Computed values

Q: What does HSE06 on r²SCAN geometries give for an O atom (of a hydroxyl; neighbours Ga at 1.96 Å (which has 5 O), In at 2.17 Å (4 O); H at 0.978 Å; 0.98 Å from the defect) at interstitial H (charge -1; as a hydroxyl; nearest metals Ga at 2.4 Å, In at 2.8 Å, Ga at 2.9 Å, Ga at 3.1 Å and Ga at 3.4 Å) in a-InGaO (In:Ga = 1:2) (remark: such values missed their lab check; a learned potential made the glass; metals trap two of the electrons, and in HSE06 such forms are almost never as stable as charge +1; the sign means little, as η is near 1)?
A: The ¹⁷O quadrupole coupling C_Q (eQV_zz/h) is 6.18 MHz and the quadrupole asymmetry parameter η is 0.93.

Task: estimate the r²SCAN+rVV10 result for W/Ru(2 ML)/Pt(111) (single adatom, pseudomorphic film) (remark: the added element's arrangement is assumed).
Answer: nearest-neighbour distance to Ru at the saddle point for the most facile hop 2.30 Å, saddle-point height over the outermost atom of the clean surface, lowest-energy hopping path 1.55 Å, net Bader charge at the saddle point of the lowest-energy hopping path 0.51 e and Hirshfeld spin moment (absolute value) of the diffusing adatom at the top of the lowest hopping barrier 0.00 μB

Q: What does PBEsol on HSE06 geometries give for Sn on Hf's site next to Ta on Hf's site in monoclinic HfO2 in P21/c (charge 0, spin 1/2, about C1 symmetry, nucleus: Hf with 7 O at 2.05 to 2.24 Å, 3.96 Å from the atom with the most spin) (remark: hardly checked against measurements for such a metal; this charge is never the stable one; the isotropic part lacks core polarization)?
A: The isotropic hyperfine coupling constant of ¹⁷⁷Hf is 7.72 MHz and the ¹⁷⁷Hf anisotropic hyperfine parameter b (A∥ = a + 2b) is 0.73 MHz.

Q: What does DLPNO-CCSD(T)/CBS//B3LYP-D4 plus ωB97M-V/SMD solvation give for the SiF3-H + ClO⁻ reaction (Si–H oxidation in water) (microsolvated by 3 additional H2O, etchant at 1 M, multistep oxidative route, not the lowest identified) (remark: this method missed its lab check; rough, as a constrained structure stands in for a saddle; only the oxidant's O transfer was searched, and its Cl transfer may be much faster)?
A: The Gibbs free energy barrier at 25 °C (largest rise from the reactants or any preceding minimum) is 52.1 kJ/mol.